Task: estimate the RPBE result for tetragonal Fe₂B (I4/mcm) (remark: on (112)).
Answer: double-layer capacitance (RPBE) 19.9 μF/cm² and PZC (RPBE) -0.80 V